Q: What does r2SCAN+U give for Mn3Fe5O12 (space group R-3, No. 148)?
A: The mean atomic volume is 11 Å3/atom.

Q: What does r2SCAN+U give for Na2NiHfO4 (space group P2/m, No. 10)?
A: The mass per unit volume is 6.36 g/cc and the formation energy ΔE_cp relative to the most competing phases is 40 meV per atom.

Task: estimate the r2SCAN result for the (100) facet of CuP2 (space group P21/c, No. 14).
Answer: surface energy σ 0.5 J/m^2

Task: estimate the r2SCAN result for the (101) facet of CeV4O12 (space group I41/acd, No. 142).
Answer: ionization potential 8.1 eV

Task: estimate the r2SCAN+U result for the (211) surface of AgCu3O2 (space group I4132).
Answer: surface energy σ 1.0 J/m^2

Q: What does r2SCAN give for the (221) facet of L12 Ni3Cu?
A: The surface energy σ is 2.2 J/m^2.

Q: What does r2SCAN+U give for Ta2W2O11 (space group C2/m, No. 12)?
A: The mass per unit volume is 7.24 g/cc and the formation energy ΔE_cp relative to the most competing phases is 15 meV per atom.

Task: estimate the r2SCAN+rVV10 result for LuB (space group R-3m).
Answer: mass per unit volume 10.06 g/cc, formation energy ΔE_cp relative to the most competing phases 61 meV per atom, cohesion energy 5.98 eV per atom and density of states at the Fermi level 0.55 per eV per atom